DFT results

trigonal ordered Hg0.125Zn0.875Te [P3m1] by Stillinger-Weber (force field) (remark: without LO-TO splitting) -> highest-frequency Γ mode without LO–TO splitting 277 1/cm
monoclinic BiSc2SbSe4Te2 [Cm] by r2SCAN+D3(BJ) (remark: without LO-TO splitting) -> highest-frequency Γ mode without LO–TO splitting 260 1/cm
trigonal Zn3Cd3S2Te4 [P3m1], +3.38% shear strain between [1-100] and [0001] by r2SCAN meta-GGA (remark: without LO-TO splitting) -> highest-frequency Γ mode without LO–TO splitting 312 1/cm
orthorhombic ZnIr3 [Pmmm] by GGA-PBEsol (remark: without LO-TO splitting) -> highest-frequency Γ mode without LO–TO splitting 212 1/cm